Calculated properties

* rhombohedral Ni6CoMn (space group R-3m): PBEsol density of states within about 0.2 eV of the Fermi energy 1.348 states/eV per atom, maximum local spin moment 3.118 μB
* orthorhombic InAsF4 (space group Cmmm), lattice parameters set to AgAsF4 values: PBE density of states within about 0.2 eV of the Fermi energy 0.116 states/eV per atom
* Hg2AsBr (space group P3m1): PBEsol density of states within about 0.2 eV of the Fermi energy 0.277 states/eV per atom, average vF 6.766 10⁵ m/s
* hexagonal VTa2N3 (space group P-6): optB88-vdW density of states within about 0.2 eV of the Fermi energy 0.185 states/eV per atom
* tetragonal ordered In0.8Ga0.2P0.2As0.8 (space group I4mm): PBE density of states within about 0.2 eV of the Fermi energy 0.564 states/eV per atom
* ScTaIr6B (space group F-43m): PBEsol density of states within about 0.2 eV of the Fermi energy 0.376 states/eV per atom
* orthorhombic AlNi2As (space group Pmn21), under biaxial strain of -0.8% in the (001) plane: PBE density of states within about 0.2 eV of the Fermi energy 0.321 states/eV per atom, E(ε) − E(0) 1.160 meV/atom, mean biaxial stress (tension positive) -1.653 GPa
* CoNiAl (space group I4mm): PBE density of states within about 0.2 eV of the Fermi energy 1.377 states/eV per atom, average vF 1.827 10⁵ m/s, spin polarisation near the Fermi level -58.56 %, maximum local spin moment 0.706 μB
* orthorhombic GaIn2S3 (space group Immm): PBEsol density of states within about 0.2 eV of the Fermi energy 0.309 states/eV per atom
* trigonal PtBi2 (platinum dibismuthide) (space group P-3m1), initial space group C2/m: PBE density of states within about 0.2 eV of the Fermi energy 0.631 states/eV per atom, structural energy difference relative to the Pa-3 form 23.93 meV/atom
* orthorhombic ordered PtGe0.5Si0.5 (space group Pmc21), under biaxial strain of +2% in the (001) plane: MS2 density of states within about 0.2 eV of the Fermi energy 0.276 states/eV per atom
* monoclinic NiPtTi2Si4 (space group Pm): SCAN density of states within about 0.2 eV of the Fermi energy 0.321 states/eV per atom
* hexagonal WTaSe4 (space group P-6m2), uniaxial strain ε = +1.5% along [11-20]: LDA density of states within about 0.2 eV of the Fermi energy 0.427 states/eV per atom
* Pb2HfNbO6 (space group I4mm), at 5 GPa: optB88-vdW (remark: doubtful) density of states within about 0.2 eV of the Fermi energy 0.418 states/eV per atom
* orthorhombic WVN2 (space group Imm2), uniaxial strain ε = -3% along [100]: r2SCAN density of states within about 0.2 eV of the Fermi energy 0.488 states/eV per atom, average vF 4.263 10⁵ m/s, E(ε) − E(0) 18.23 meV/atom, uniaxial stress (tension positive) -21.00 GPa
* tetragonal AgInF2Cl2 (space group P4mm): PBE+D3(BJ) density of states within about 0.2 eV of the Fermi energy 0.187 states/eV per atom
* trigonal Mo2W (space group P-3m1), +1% biaxial (0001) strain at constant perpendicular cell length: PBEsol density of states within about 0.2 eV of the Fermi energy 0.570 states/eV per atom, average vF 7.399 10⁵ m/s, E(ε) − E(0) 5.724 meV/atom, mean biaxial stress (tension positive) 6.312 GPa
* rhombohedral ZnPbSiS4 (space group R3m), under 4.5 GPa: PBE+D3(BJ) density of states within about 0.2 eV of the Fermi energy 0.278 states/eV per atom
* tetragonal LiO (lithium peroxide) (space group P42/mmc): AM05 density of states within about 0.2 eV of the Fermi energy 0.400 states/eV per atom, average vF 4.314 10⁵ m/s
* Y6AuCd (space group Pm-3), at 6 GPa: LDA (VWN) density of states within about 0.2 eV of the Fermi energy 1.505 states/eV per atom
* orthorhombic NiPdGeSi (space group Pmc21), uniaxial strain ε = -2.4% along [100]: PBE density of states within about 0.2 eV of the Fermi energy 0.262 states/eV per atom
* HfZrCoP (space group Pm): TPSS density of states within about 0.2 eV of the Fermi energy 0.773 states/eV per atom
* VCl3 (vanadium(III) chloride), ultrathin sheet, in-plane εxx = εyy = +4.5%: r2SCAN density of states within about 0.2 eV of the Fermi energy 0.576 states/eV per atom, spin polarisation near the Fermi level 100 %, maximum local spin moment 1.951 μB
* monoclinic W5Nb2 (space group C2/m), under biaxial strain of -1% in the (010) plane: PBEsol density of states within about 0.2 eV of the Fermi energy 0.422 states/eV per atom, E(ε) − E(0) 5.077 meV/atom, mean biaxial stress (tension positive) -4.890 GPa
* Ba2TiNbO6 (space group P4/mmm): PBEsol density of states within about 0.2 eV of the Fermi energy 0.219 states/eV per atom
* La2Mg3Cd5 (space group Amm2): vdW-DF-C09 density of states within about 0.2 eV of the Fermi energy 0.697 states/eV per atom
* orthorhombic ordered Zr0.5Ti0.5Si2 (space group Amm2), -3.6% biaxial (100) strain at constant perpendicular cell length: LDA density of states within about 0.2 eV of the Fermi energy 0.217 states/eV per atom, E(ε) − E(0) 42.86 meV/atom, mean biaxial stress (tension positive) -13.73 GPa
* orthorhombic Pb2Ni (space group Pnnm), lattice parameters set to NiSb2 values: revPBE density of states within about 0.2 eV of the Fermi energy 0.560 states/eV per atom
* trigonal ordered Si0.5Sn0.5 (space group P-3m1): MS2 density of states within about 0.2 eV of the Fermi energy 0.248 states/eV per atom
* Ba2ZrNbO6 (space group P4/mmm): LDA density of states within about 0.2 eV of the Fermi energy 0.227 states/eV per atom
* tetragonal Ni3Pd3FeMn (space group P-4m2): revTPSS density of states within about 0.2 eV of the Fermi energy 0.600 states/eV per atom, spin polarisation near the Fermi level -41.00 %, maximum local spin moment 3.721 μB
* hexagonal Fe2OS (space group P-6m2), under 10 GPa: AM05 density of states within about 0.2 eV of the Fermi energy 1.083 states/eV per atom, spin polarisation near the Fermi level -63.77 %, maximum local spin moment 1.326 μB